Calculated properties

Compound & Symmetry & Case & Method & Remark & Result \\
\hline
TaPdPtNi & P4/nmm & 1 + 1 superlattice & BEEF-vdW & - & density of electronic states g(E) within roughly 0.4 eV on either side of the Fermi level 0.505 states/eV per atom \\
PbPt$_{4}$Y$_{2}$Ge & P$\bar{6}$m2, hexagonal & superlattice period 2 + 2 & SCAN+rVV10 & - & density of electronic states g(E) within roughly 0.4 eV on either side of the Fermi level 0.428 states/eV per atom \\
InPdPtY & P6$_{3}$mc, hexagonal & - & MN12-SX & - & density of electronic states g(E) within roughly 0.4 eV on either side of the Fermi level 0.452 states/eV per atom \\
rutile VO$_{2}$ & P4$_{2}$/mnm, tetragonal & - & TASK & - & density of electronic states g(E) within roughly 0.4 eV on either side of the Fermi level 0.476 states/eV per atom; DOS spin polarization near E$_{F}$ 100 %; maximum spin magnetic moment on a single atom 1.236 μB \\
beta-Ti3Au & Pm-3n & - & DFT-PBEsol & - & density of electronic states g(E) within roughly 0.4 eV on either side of the Fermi level 1.068 states/eV per atom \\
SnTi$_{2}$ & P6$_{3}$/mmc, hexagonal & - & AM05 & - & density of electronic states g(E) within roughly 0.4 eV on either side of the Fermi level 0.961 states/eV per atom \\
La2Pt2CuAuZn4 & P21/m & 2 + 2 superlattice & DFT-PBEsol & - & density of electronic states g(E) within roughly 0.4 eV on either side of the Fermi level 0.543 states/eV per atom \\
Rh2Ag & P-3m1 & - & revTPSS & - & density of electronic states g(E) within roughly 0.4 eV on either side of the Fermi level 1.224 states/eV per atom \\
In$_{2}$Ni & I4/mcm, tetragonal & - & AM05 & - & density of electronic states g(E) within roughly 0.4 eV on either side of the Fermi level 0.479 states/eV per atom \\
Pd$_{3}$Zn & P6$_{3}$/mmc, hexagonal & - & optPBE-vdW & - & density of electronic states g(E) within roughly 0.4 eV on either side of the Fermi level 0.858 states/eV per atom \\
Mo2FeCoIr4 & Pmmm & 1 + 1 superlattice & DFT-PBEsol & - & density of electronic states g(E) within roughly 0.4 eV on either side of the Fermi level 0.868 states/eV per atom; modulus of rigidity (Hill average) 205.5 GPa; modulus of elasticity (Hill average) 513.7 GPa; ν$_{VRH}$ 0.250; polycrystalline longitudinal elastic wave velocity v$_{l}$ 6.063 km s⁻¹; polycrystalline transverse sound velocity 3.501 km s⁻¹ \\
B2 RhAl & Pm-3m & - & OFR2 & - & density of electronic states g(E) within roughly 0.4 eV on either side of the Fermi level 0.334 states/eV per atom \\
Sc$_{2}$NAs & R$\bar{3}$m, rhombohedral & - & OFR2 & - & density of electronic states g(E) within roughly 0.4 eV on either side of the Fermi level 0.256 states/eV per atom \\
Ca2Ag3Ga & R-3m & - & DFT (LDA) & - & density of electronic states g(E) within roughly 0.4 eV on either side of the Fermi level 0.504 states/eV per atom \\
PtIrFeCr & Pmm2, orthorhombic & superlattice period 1 + 1 & WC & not the ground state & density of electronic states g(E) within roughly 0.4 eV on either side of the Fermi level 1.405 states/eV per atom; DOS spin polarization near E$_{F}$ 5.24 %; maximum spin magnetic moment on a single atom 2.817 μB \\
InAgSeS & Pc, monoclinic & superlattice period 2 + 2 & mTASK & - & density of electronic states g(E) within roughly 0.4 eV on either side of the Fermi level 0.106 states/eV per atom \\
TaMoRhCu5 & Cm & 2 + 2 superlattice & DFT-HSE06 & - & density of electronic states g(E) within roughly 0.4 eV on either side of the Fermi level 0.529 states/eV per atom \\
MnSeS & P$\bar{3}$m1, trigonal & superlattice period 2 + 2 & mBEEF & - & density of electronic states g(E) within roughly 0.4 eV on either side of the Fermi level 0.208 states/eV per atom; DOS spin polarization near E$_{F}$ 73.75 %; maximum spin magnetic moment on a single atom 3.332 μB \\
Pb$_{2}$AuPdY$_{4}$ & Pm, monoclinic & superlattice period 1 + 1 & DFT-r2SCAN & - & density of electronic states g(E) within roughly 0.4 eV on either side of the Fermi level 0.568 states/eV per atom \\
TaTeS3 & Ama2 & - & HSE12 & - & density of electronic states g(E) within roughly 0.4 eV on either side of the Fermi level 0.166 states/eV per atom \\
CrVN & P31m, trigonal & superlattice period 1 + 1 & DFT (LDA) & - & density of electronic states g(E) within roughly 0.4 eV on either side of the Fermi level 0.872 states/eV per atom \\
Cd$_{6}$Zr & Fm$\bar{3}$m, cubic & - & r2SCAN-L & - & density of electronic states g(E) within roughly 0.4 eV on either side of the Fermi level 0.807 states/eV per atom \\
Al$_{2}$Ir & Fm$\bar{3}$m, cubic & - & HSE12s & - & density of electronic states g(E) within roughly 0.4 eV on either side of the Fermi level 0.365 states/eV per atom \\
TiYGe & P4/nmm, tetragonal & - & BEEF-vdW & - & density of electronic states g(E) within roughly 0.4 eV on either side of the Fermi level 1.067 states/eV per atom \\